compound & case & method & remark & lowest harmonic frequency in the band [cm⁻¹] & max. harmonic freq. in the band [cm⁻¹] \\
\hline
amorphous SiO$_{2}$ slab bearing 4.1 OH per square nanometer of surface & band of the bend of CH bonded to two C and Hf (the 6th highest in wavenumber of 6 such; 3 modes per cell) at the reacting site after the step O-H* + (O)2Hf(C5H5)(NMe2)* → (O)3Hf(C5H5)* + HNMe2 (earlier: HfCp(NMe2)3 binds at O-H and loses NMe2 as HNMe2, then the grafted group loses NMe2 as HNMe2 to another O-H), slab model with a cell area of 1.5 nm² & r²SCAN+rVV10 & such values missed their lab check in r2SCAN+rVV10; one small patch, and a learned potential made the glass; the product may have lower forms & 825 & 843 \\